Calculated properties

When nitrogen on the oxygen site near the interface of a-HfO2 on a-InGa3Zn2O8 (0.6 Å into the amorphous InGa3Zn2O8 from interface 1) is calculated with HISS (remark: one site in one model; a metastable level in HSE06; includes a wider rearrangement of the stack; the same calculation in HSE06 missed its lab check), the thermodynamic transition level ε(+4/+3) relative to the valence band maximum of amorphous InGa3Zn2O8 is 2.59 eV.

When nitrogen on the oxygen site with added hydrogen near the interface of a-Al2O3 on a-InGa3Zn2O8 (0.2 Å into the amorphous InGa3Zn2O8 from interface 1) is calculated with TASK (remark: one site in one model; the glass itself may hold the carrier; the passivant doesn't stay bonded at the defect; includes a wider rearrangement of the stack; an unsure charge correction; its depth differs with its charge; the same calculation in HSE06 missed its lab check), the thermodynamic transition level ε(+6/+4) relative to the valence band maximum of amorphous InGa3Zn2O8 is 0.35 eV.